DFT results

PBE gives the zinc-blende magnesium selenide(110) surface in F-43m (4.2 Å slab) an ionization potential of 6.60 eV.